silicon (100) surface in the 2×1 reconstruction with one hydrogen atom at each end of every dimer, etch step (*Si)2(*SiH)SnH + HCl(g) → (*Si)2SnHCl + *SiH2 (HCl breaking the Sn-Si dimer bond; Sn in place of the reacting Si atom), 1.18 nm² surface cell / r2SCAN+rVV10 / length of the new tin–chlorine bond in the reaction product 2.37 Å / length of the new silicon–hydrogen bond in the reaction product 1.48 Å